DFT results

MgLa2HfO6, (11-20) slab, ~11 Å thick, outermost O replaced by S by HSEsol+SOC => ionization energy 7.73 eV
Ag2ZnF5(1 1 0) slab [Cmcm, orthorhombic], film thickness 8.0 Å by r²SCAN => ionization energy 6.87 eV
Lu2Te3(0 0 1) slab [Fddd, orthorhombic], film thickness 12.6 Å by WC => ionization energy 4.88 eV
MnZnF4 [P21/c], (010) surface, 9.6 Å film by SOGGA (remark: not the ground state) => ionization energy 5.75 eV
CaAl2Te4(1 0 0) slab [P4/nbm, tetragonal], film thickness 8.0 Å by GGA-PBEsol => ionization energy 5.71 eV
ordered PbSnS1.5Se0.5(1 1 0) slab [P4mm, tetragonal], film thickness 8.8 Å by GGA-PBEsol => ionization energy 4.16 eV
Bi2SSe2(0 0 1) slab [Pnma, orthorhombic], film thickness 17.3 Å by HISS => ionization energy 5.96 eV
TiCl3 [C2/c], sheet, 1 layer by HSE12s (remark: doubtful: this k-mesh is coarse for a metal) => ionization energy 7.73 eV
Ra2PbTeO6 [Fm-3m], (110) surface, 6.2 Å film by HISS => ionization energy 6.37 eV
Cd3SSeTe [Cc], (010) surface, 11.3 Å film by r²SCAN+D4 => ionization energy 5.81 eV
Tl2CrF6(10-11) slab [P-3m1, trigonal], film thickness 10.4 Å by r²SCAN => ionization energy 7.13 eV
PdCl2, v_Pd⁰ in a sheet, 36-atom simulation cell by GGA-PBEsol => ionization energy 6.33 eV